Simulation summary

[BEEF-vdW + harmonic transition-state theory on rescaled rev-vdW-DF2 geometries and vibrations] N out-diffusion at Si-terminated TaSi2(10-12), the most weakly bound atom of an adsorbed layer of 4.9 N atoms/nm² (5 per cell), with the others left on the surface, from its most stable site up to 2.15 Å deep to that on the surface (remark: not checked against measurements): log10 k (k in s⁻¹) at 200 °C = 8.8, log10 k (k in s⁻¹) at 300 °C = 9.6, log10 k (k in s⁻¹) at 400 °C = 10.1
[HSE06 (relaxed in HSE06)] F interstitial in amorphous Ga-Zn-O (Ga:Zn = 2:1), at a site where it rests at charge -1 as a fluoride ion, with F bonded to Zn at 1.97 Å, Ga at 2.09 Å, Fermi level at the conduction band minimum, against ½F2 (remark: a learned potential made the glass; not checked against measurements; one site in one model; includes a lasting rearrangement of the glass): E_f (q = -1) = -3.56 eV
[binary-encounter-Bethe (BEB) theory on G0W0 levels//ωB97X-D3(BJ)] gaseous TaHCl4, name: tetrachlorohydridotantalum (remark: not checked against measurements): ionization rate constant K_iz for Maxwellian electrons at T_e = 2 eV = 3e-16 m³/s, ionization rate constant K_iz for Maxwellian electrons at T_e = 3 eV = 3.1e-15 m³/s, ionization rate constant K_iz for Maxwellian electrons at T_e = 5 eV = 2.3e-14 m³/s, ionization rate constant K_iz for Maxwellian electrons at T_e = 10 eV = 1.3e-13 m³/s
[RPBE//rev-vdW-DF2] atomic I adsorbed on Rh(111) precovered with 1.9 (MeCp) per nm², 1.57 nm² cell (remark: the same calculation in rev-vdW-DF2 missed its lab check on clean surfaces; the clean surface's cell may differ in width): change in adsorption energy relative to the clean surface (positive = weaker binding) = 0.04 eV
[r2SCAN meta-GGA] tetragonal SrTiO3 (I4/mcm), Os on Ti's site, net spin 1 μB at charge -1 and 0 μB at charge -2 (remark: depends on the cell's size; may include a distortion of the host itself; from an extrapolated curve; such barriers missed their lab check, and real ones can be far lower): classical barrier for hole capture at charge state -2 (configuration-coordinate diagram) = 1.98 eV
[r2SCAN+rVV10] non-crystalline SiC hydrogenated to 42 at.% H (cell formula Si40C44H60), reaction Si-CH3 + H2S → Si-SH + CH4 of one molecule with one Si-CH3 bond, at one 1.89 Å bond picked for a low product, with the attacked Si bonded to 4 C, and the leaving C to 3 H and 1 Si at angles of 104°, 109° and 122° to the bond, at the transition state (remark: the glass is a bond-switching model; the highest of 2 saddles): Bader charge on the attacked Si atom = 2.59 e, Bader charge on the leaving C atom = -0.52 e, net Bader charge on the reacting molecule's S = -0.43 e, q_Bader(transferred H) = 0.24 e
[LAK on r2SCAN geometries] a-InGaO (In:Ga = 1:1), In atom (bonded to 5 O; 3.57 Å from the defect) at an O vacancy (charge 0; the missing O was bonded to 1 In and 2 Ga; nearest metals Ga at 1.4 Å, In at 1.9 Å, Ga at 2.2 Å, In at 3.6 Å and Ga at 3.7 Å) (remark: such values missed their lab check, which had only other elements; a learned potential made the glass): ¹¹⁵In quadrupolar coupling constant C_Q = -250 MHz
[B2GP-PLYP-D3(BJ)//ωB97X-D3(BJ)] gas-phase dissociative ionization e⁻ + MgPh2 → MgPh + Ph⁺ + 2 e⁻ (remark: not checked against measurements): reaction threshold energy from thermochemistry at 0 K = 11.26 eV